First-principles data

Compound	Symmetry	System	Method	Remark	Result
CpH adsorbed on Si-terminated TaSi2(10-12)	-	-	r²SCAN+rVV10//rev-vdW-DF2	the same calculation in rev-vdW-DF2 missed its lab check	E_ads (negative if bound) -1.52 eV; formation energy w.r.t. CH₄(g) + H₂(g) 5.25 eV
gaseous Hf(O)H2	-	name: dihydridooxohafnium	ωB97X-D3(BJ)	-	E_ZPE 0.354 eV
gaseous Si(CF3)F2	-	name: difluoro(trifluoromethyl)silicon	ωB97M-V//ωB97X-D3(BJ)	not checked against measurements	ionization energy without geometry relaxation 10.01 eV; IE_ad 8.77 eV; vertical electron affinity (VEA) 1.97 eV; anion vertical electron detachment energy (VEDE) 3.46 eV
reaction of Al(C₂H₅)₃ with N₂H₄ to form Al(NH₂NH)(C₂H₅)₂ and C₂H₆ in the gas phase	-	-	transition-state theory with Eckart tunneling on PBE0-D3(BJ)//ωB97X-D3(BJ)	the same calculation in ωB97M-V missed its lab check on rates	log10 of the bimolecular rate constant in cm³/(molecule·s) at 100 °C (high-pressure limit) -15.3; log10 of the bimolecular rate constant in cm³/(molecule·s) at 200 °C (high-pressure limit) -15.1; log10 of the bimolecular rate constant in cm³/(molecule·s) at 300 °C (high-pressure limit) -15.0; log10 of the bimolecular rate constant in cm³/(molecule·s) at 400 °C (high-pressure limit) -14.8
diamond cubic Si	Fd-3m	Pt on Si's site next to interstitial H, net spin 1 μB at charge 0 and 0 μB at charge -1	HSE06	the spin is unsure; such values missed their lab check	full width at half maximum of the emission band at 0 K for hole capture at charge -1 0.10 eV
non-crystalline In–Ga–Zn oxide with [In]:[Ga]:[Zn] = 1:2:1	-	O atom (neighbours Ga at 1.83 Å (which has 4 O), In at 2.06 Å (5 O), Zn at 2.19 Å (5 O)), pristine, quenched model 2, 1 eV broadening, energies calibrated against the measured ZnO peak	LAK with a full core hole on r²SCAN geometries	such values missed their lab check; a learned potential made the glass	O K-edge absorption onset at a cross section of 0.25 Mb 531.09 eV; E_centroid (O K-edge XAS, 528–548 eV) 538.41 eV; photon energy of the 1st of 4 absorption maxima at the oxygen K edge 533.3 eV; E_peak (O K-edge XAS, 2nd of 4 peaks) 536.2 eV; O K-edge XANES peak position (peak 3 of 4) 538.6 eV; X-ray absorption peak energy Ep (O K edge, 4th of 4 peaks) 540.7 eV
fluorinated rutile TiO2(110), with 5.2 terminal F and 5.2 bridging F per nm²	-	band of the Ti-F stretch of F bonded to Ti (mixed with the motion of the slab's own bonds; one mode per cell), A_cell = 1.1 nm²	PBEsol	not checked against measurements; one of several forms of this termination	absolute IR intensity A per cell (E-field perpendicular to the surface) 330 km/mol
gas-phase silylation RhCp(CO)2 + SiH4 → Rh(SiH3)(CO)2 + CpH	-	-	ωB97X-D3(BJ)	-	ΔSTS (298 K, 1 bar, singlet, step 1 of 2, vs. separated reactants) -137.9 J/(mol K); ZPE(TS) − ΣZPE(separated reactants) for step 1 of 2 on the singlet path 0.5 kJ mol⁻¹
polar orthorhombic (Pca21) Hf0.5Zr0.5O2 with Ge on 6.25% of the cation sites	-	(001) film at -1% biaxial strain, one quasi-random Hf15Zr15Ge2O64 cell	r²SCAN+rVV10	-	average volume per cation 32.97 Å^3; average polar anion displacement relative to the fluorite structure 0.254 Å; mean in-plane stress (tensile positive) -4.3 GPa
amorphous In-Zn oxide (In:Zn = 1:3)	-	Zn atom (bonded to 4 O; 3.57 Å from the defect) at interstitial H (charge -1; as H on metal; nearest metals Zn at 1.7 Å, Zn at 1.7 Å, Zn at 2.6 Å, In at 3.0 Å and Zn at 3.1 Å)	r2SCAN	such values missed their lab check; a learned potential made the glass; usually not the lowest form at this charge; includes a lasting rearrangement of the glass; the sign means little, as η is near 1	⁶⁷Zn quadrupolar coupling constant C_Q 13.4 MHz; asymmetry parameter of the nuclear quadrupole interaction 0.96
the gas-phase reaction NiCl2(AsH3) → NiCl2 + AsH3	-	-	a collision-limit estimate on CCSD(T)//PBE0-D3(BJ)	not checked against measurements; the program warned about an electronic state	upper bound on log10(k∞/s⁻¹) at 200 °C 7.2; upper bound on log10(k∞/s⁻¹) at 300 °C 8.6; upper bound on log10(k∞/s⁻¹) at 400 °C 9.6
fluorine interstitial defect in a-In-Ga-O, In/Ga = 1/5	-	site occupied as fluoride at defect charge -1, F shared by two In cations 2.15 and 2.30 Å away, electron chemical potential at the CBM, ½F₂ reference state	r2SCAN	a learned potential made the glass; not checked against measurements; one site in one model	formation energy in charge state -1 -2.96 eV
a Ge dangling bond (backed by two Si and one Ge) near the interface of SiO2 on relaxed Si0.5Ge0.5(001)	-	0.5 Å into the Si0.5Ge0.5 from interface 2, total charge 0, reaction: Ge• + H2 → Ge-H + H	HSE06	one path at one site in one model; the released atom ends up bonded, not free; the reactants have a lower arrangement; this method missed its lab check	energy of the reaction-path starting point relative to the neutral dangling bond and H₂ at infinite separation 0.74 eV
W self-diffusion along the Σ9 (114)[1-10] symmetric tilt grain boundary in bcc W	-	-	PBEsol	the same calculation in r2SCAN missed its lab check	energy required to form a W vacancy 2.05 eV; W self-interstitial formation energy 1.89 eV
rutile TiO2 with 2 Al for Ti and 1 O vacancy in 16 formula units	-	lowest arrangement found, (110) film clamped to the lattice of SnO2, space group P1, the ideal rutile cell's axes a ≤ b, single domain at 0 K and fixed strain	r²SCAN+rVV10 with PBEsol's Born charges and ε∞	this method missed its lab check; the rutile cell can't hold a distortion that may lower it; for one orientation of the dopants; the cell is polar, so this may be a frozen ferroelectric's response; undoped rutile TiO2 comes out much too soft	average static dielectric constant 72.0; out-of-plane static dielectric constant 37.4; total (electronic + ionic) dielectric constant along a 51.3; static εr along b 58.3; c-axis static κ 107
amorphous indium-zinc oxide (1:2 In:Zn)	-	In atom (bonded to 6 O at 2.09 to 2.49 Å), melt-quench model no. 2, without defects	HSE06 on r²SCAN geometries	such values missed their lab check, which had only other elements; a learned potential made the glass; the sign means little, as η is near 1	quadrupole coupling constant C_Q of ¹¹⁵In -161 MHz
the gas-phase dissociation SbCl2(SH) → SbCl2 + SH	-	-	B2GP-PLYP-D3(BJ)//ωB97X-D3(BJ)	not checked against measurements	energy required to break the bond at T = 0 K 2.56 eV
homogeneous gas reaction in which SiHCl₃ and BCl₃ swap ligands to yield SiCl₄ and BHCl₂	-	-	PW6B95-D3(BJ)//ωB97X-D3(BJ)	not checked against measurements	enthalpy of the singlet transition state relative to the separated reactants at 298 K 108.7 kJ mol⁻¹
amorphous Si3N4 with 4.3 NH2 and 4.3 NH per nm²	-	reaction NH2* + butanal → N=C4H8* + H2O, 1.16 nm² cell, gas at 10 Pa	transition-state theory on optB88-vdW//r²SCAN+rVV10	r2SCAN+rVV10 missed its lab check on sticking probabilities; its edge-sharing tetrahedra may be unusually reactive; one patch of a glass that a learned potential made; the slab has a lower form; with estimated vibrations	log10 of net reaction events per site per second at 150 °C, disregarding competing reactions -11.4; log10 of net reaction events per site per second at 250 °C, disregarding competing reactions -9.6; log10 of net reaction events per site per second at 350 °C, disregarding competing reactions -8.3; log10 of net reaction events per site per second at 450 °C, disregarding competing reactions -7.3
(111) BaF₂ surface	-	reaction Ba(acac)2* → Ba vacancy + Ba(acac)2(g) at a top Ba atom (originally bonded to 7 F), A = 1.48 nm² per surface cell	HSE06-D3(BJ)//r²SCAN+rVV10	not checked against measurements	energy required for desorption of the etch product 5.02 eV
the gas-phase reaction InMe2(NC4H8) → InMe2 + NC4H8	-	NC4H8: pyrrolidino	PBE0-D3(BJ)	not checked against measurements	BDE at 298 K 241.6 kJ mol⁻¹; reaction entropy at a temperature of 298 K and a pressure of 1 bar 179 J/(mol K)
intermediate in the aqueous cleavage of the Si-Si bond of Si(AsH2)(SiH3)(OH)-SiH3 (a cluster model of silicon with arsenic) by F⁻	-	3 further explicit waters, etchant at 1 mol/L, associative path; at this point: adduct	ωB97M-V/SMD//B3LYP-D4	-	Wiberg bond index (WBI) for the Si-Si bond to the departing group 0.93; IAO charge on the central Si atom 0.87 e; IAO-derived partial atomic charge on the Si being displaced 0.30 e; Si-F WBO (newly formed bond) 0.39
InGaZnO₄ in the amorphous state	-	Ga atom (bonded to 4 O; 3.87 Å from the defect) at an O vacancy (charge +2; the missing O was bonded to 2 Ga and 1 Zn; nearest metals Ga at 2.3 Å, Zn at 2.4 Å, Ga at 2.4 Å, Ga at 3.1 Å and In at 3.5 Å)	LAK on r²SCAN geometries	such values missed their lab check; a learned potential made the glass	⁷¹Ga C_Q -11.2 MHz
HfO₂/SiO₂ on Si₀.₇₅Ge₀.₂₅(001) pseudomorphically strained to Si	-	O atom (bonded to 1 Si at 1.61 Å and 1 Sb at 1.96 Å with an angle of 151°; bonded to the added Sb; 0.1 Å into the amorphous SiO2 from the Si0.75Ge0.25/SiO2 interface at the channel's lower face) at a Si dangling bond (backed by two Ge and one O) with Sb in place of the Si (charge 0; at the Si0.75Ge0.25/SiO2 interface at the channel's lower face) in a stack	r²SCAN ΔSCF on HSE06 geometries	atoms' shifts narrowly missed their lab check; one small model of the interface; the alloy is an ordered stand-in	O 1s binding energy shift with respect to the same atom without the defect -0.85 eV